DFT results

- bare TiN(100), inhibitor layer of benzoic acid (bound by PhCOOH → C7H5O2* + ½ H2), 1.78 nm² cell: rev-vdW-DF2//r2SCAN+rVV10 (remark: r2SCAN+rVV10 missed its lab check on layers' densities and losses; its electronic state is in doubt) saturation coverage (until sites run out or further molecules gain over 1.8 eV less than the first) 5.6 molecules per nm²